{"formula": "cubic diamond (C)", "case": "(001) plane strained biaxially by -1%", "xc": "r2SCAN meta-GGA", "remark": "without LO-TO splitting", "highest optical phonon frequency at Γ [cm-1]": 1349, "experiment": "unstrained C (diamond, Fd-3m): highest zone-centre phonon 1332 cm⁻¹ (single crystal, Raman)"}
{"formula": "orthorhombic ZrMoO5", "sg": "No. 31", "xc": "DFT (PBE)", "me* [m_e]": 1.08}